When Al6AsSb5 (P3m1, no. 156) is calculated with r2SCAN, the calculated minimum direct energy gap is 0.790 eV.